First-principles data

PBEsol+DMFT gives MnZnAsO (P4mm) a largest paramagnetic-state d-shell local moment at long times of 4.610 Bohr magnetons and a highest instantaneous on-site magnetic moment of the d electrons of 4.653 Bohr magnetons.
PBEsol+DMFT gives FeZr3 (P4/mmm) a largest paramagnetic-state d-shell local moment at long times of 0.570 Bohr magnetons and a highest instantaneous on-site magnetic moment of the d electrons of 1.772 Bohr magnetons.
PBEsol+DMFT predicts that CoTi (Pm-3m) has a largest paramagnetic-state d-shell local moment at long times of 0.432 Bohr magnetons and a highest instantaneous on-site magnetic moment of the d electrons of 1.625 Bohr magnetons.
PBEsol+DMFT gives Fe substituting for Cr in CrCu3Se4 (P-43m) (1 in 4) a largest paramagnetic-state d-shell local moment at long times of 2.677 Bohr magnetons and a highest instantaneous on-site magnetic moment of the d electrons of 2.909 Bohr magnetons.